r²SCAN+rVV10 gives the band of the antisymmetric deformation of CH3 bonded to O (4 modes per cell) at the reacting site after the step N-H* + Si(nPr)(OMe)3 → N-Si(nPr)(OMe)2* + MeOH on β-Si3N4(0001) with 6.0 NH2 and 6.0 NH per nm² (1.5 nm² cell) (remark: such values missed their lab check in r2SCAN+rVV10; the product may have lower forms) a lowest harmonic normal-mode frequency within the band of 1479 cm-1 and a harmonic wave number of the uppermost mode in the band of 1495 cm-1.